Calculated properties

[GGA-PBEsol] hydroxylated (-111) surface of monoclinic ZrO2 with 4.5 bridging OH groups per nm², band of the O-H stretch of hydrogen-bonded OH bonded to two Zr (one mode per cell) at the reacting site before the step O-HfCl3* + H2O → O-HfCl2(OH)* + HCl (earlier: HfCl4 binds at O-H and loses Cl as HCl), in-plane cell area of 1.3 nm² (remark: such values missed their lab check in r2SCAN+rVV10): harmonic wavenumber = 3439 1/cm
[HSE06 on r²SCAN geometries] a-In-Ga-O (cation ratio In:Ga = 1:2), O atom (neighbours Ga at 1.82 Å (which has 4 O), Ga at 1.84 Å (4 O); 3.78 Å from the defect) at an O vacancy (charge 0; the missing O was bonded to 2 In and 1 Ga; nearest metals In at 1.6 Å, Ga at 1.8 Å, In at 2.7 Å, Ga at 3.0 Å and Ga at 3.3 Å) (remark: such values missed their lab check; a learned potential made the glass): NQCC C_Q for ¹⁷O = 4.33 MHz, EFG asymmetry parameter η = 0.87
[HISS] anatase (titanium dioxide), point defect N_O, net magnetization 1 μB (q = +6), 0 μB (q = +5), metastable geometry for q = +5 (remark: it has rearranged away from the named sites; one charge is never the lowest (negative U); an unsure charge correction; such values missed their lab check): vertical photoluminescence energy for electron capture at charge +6 = 0.16 eV, E_opt (vertical), electron photoionization to the conduction band from charge +5 = 4.05 eV
[HSE] regular Si-Si bond with 2 added H atoms near the Si4O5N2/Si(001) interface, 0.1 Å into the a-Si4O5N2 from interface 2 (remark: one site in one model; shallow levels aren't counted): Fermi-level-independent charge state within the band gap of Si = 0.00 e
[harmonic transition-state theory on rev-vdW-DF2] loss of one H atom from adsorbed CH3C(CH3)C(CH3)CH3 to the Al/Ru-terminated RuAl(110) surface, leaving CH3C(CH2)C(CH3)CH3* and H* (remark: this method missed its lab check on barriers): log10(k_1/s⁻¹), forward step, T = 200 °C = 9.1, log10(k_1/s⁻¹), forward step, T = 300 °C = 9.7, log10(k_1/s⁻¹), forward step, T = 400 °C = 10.1, base-10 logarithm of the per-site reverse rate constant in s⁻¹ at 300 °C and unit coverages = 3.6, log10 of the reaction probability per incident gas molecule at 300 °C = 0.0
[r²SCAN+rVV10] a single Cu adatom on Os(0001): shortest distance to an Os atom at the most stable adsorption site = 2.50 Å, height above the topmost atom of the clean surface at the most stable adsorption site = 1.91 Å, Bader charge q in the most favorable site = 0.15 e, magnitude of the Hirshfeld atomic spin population N↑ − N↓ of the adatom at the minimum-energy site = 0.00 Bohr magnetons, hcp−fcc hollow-site energy difference = -0.053 eV
[ωB97X-D3(BJ)] transition state of the gas-phase ligand exchange TaCp(CO)4 + AlCl3 → TaCl(CO)4 + AlCpCl2, step 1 of 2 on the singlet surface: interatomic distance R(Ta-C) for the bond cleaved during the reaction = 2.45 Å, Mayer bond index of the Ta-C bond that the reaction cleaves = 1.23, interatomic distance R(Al-Cl) for the bond cleaved during the reaction = 2.15 Å, Mayer bond index of the Al-Cl bond that the reaction cleaves = 0.95, distance between the Ta and Cl atoms that become bonded in the reaction = 3.01 Å, Mayer bond order of the new Ta–Cl bond made by the reaction = 0.26
[a mean-field microkinetic model on rev-vdW-DF2 (worse than guessing on published processes)] Co(tmeda)Cl2/purge/SiH3Cl/purge thermal ALD cycle for CoSi2 on CoSi2(110) (Co/Si termination), doses: 10 Pa for 2 s then 100 Pa for 10 s, with 5 s purges, tmeda: tetramethylethylenediamine (remark: this model missed its lab check; growth from the precursor alone may be false; the model has no sink for the precursor's carbon, so any that stays limits growth; some by-products' volatility is assumed; a dose's limit may be the assumed depth at some temperatures): low-temperature edge of the ALD window for temperatures scanned from 50 to 400 °C = 250 °C